DFT results

Fe5Ni6Cu (Cmmm), Au substituting for Ni (next to 2 Cu, 6 Fe and 4 Ni), 1 in 18 by PBEsol -> density of states within about 0.4 eV of the Fermi level 0.822 states/eV per atom, spin polarisation near the Fermi level -42.33 %, net spin moment of the cell 49.44 μB, largest spin moment on one atom 2.648 μB